Simulation summary

| compound | space group | system | theory | remark | elastic strain energy [meV/atom] |
|---|---|---|---|---|---|
| Ge₂MnTe₄ | R-3m | (0001) biaxial strain, ε = +1.5% | r²SCAN+rVV10 | doubtful | 3.408 |
| HgGeSe | Pmn2₁ | (001) biaxial strain, ε = +2.4% | PBEsol | doubtful | 5.502 |